{"compound": "wulfenite (PbMoO4)", "system": "Ta at the Mo position (TaMo), 1/4 substitution", "method": "DFT (r2SCAN)", "remark": "doubtful: the moment doesn't fit the electron count, so bands are partly filled on this k-mesh", "net spin magnetic moment per cell [μ_B]": 0.689, "largest single-site spin moment (m_max) [μ_B]": 0.065}
{"compound": "LiC", "space_group": "Immm", "system": "(010) surface, 12.1 Å film", "method": "PBE+D3(BJ)", "CBM depth below vacuum [eV]": 3.50}
{"compound": "MoFe2B4", "space_group": "Immm, no. 71", "system": "Nb at the Mo position (NbMo), 1/5 substitution", "method": "DFT (PBEsol)", "unit cell dimension a [Å]": 2.965, "b [Å]": 3.073, "c-axis length [Å]": 12.50, "average distance from the impurity site to the 12 nearest atoms [Å]": 2.378, "change in average atomic volume [%]": 0.690}
{"compound": "ordered Sn0.3Si0.2Ge0.5", "space_group": "R3m, no. 160", "method": "DFT (PBE)", "DOS within ~0.4 eV of EF [states/eV per atom]": 0.057}
{"compound": "MnNiCl4", "system": "In at the Mn position (InMn) in a sheet, 25% In-doped", "method": "hybrid DFT (HSE06)", "CBM depth below vacuum [eV]": 4.05}
{"compound": "CuTe2Cl", "space_group": "P21/c, no. 14", "system": "two-dimensional structure, 2 ML", "method": "hybrid DFT (HSE06)", "CBM depth below vacuum [eV]": 4.40}
{"compound": "MgInAlO4", "space_group": "R3m, no. 160", "system": "neutral Mg-on-Al antisite (MgAl), 28-atom host supercell, chemical potentials taken from the elemental phases", "method": "DFT (r2SCAN)", "remark": "doubtful: it includes the strain energy of another functional's geometry", "E_f [eV]": 3.34}
{"compound": "ordered In0.5Ga0.5Sb", "space_group": "R3m, no. 160", "system": "Te at the Sb position (TeSb) (next to 4 In), 25% Te-doped", "method": "DFT (r2SCAN)", "remark": "doubtful", "DOS within ~0.4 eV of EF [states/eV per atom]": 0.340}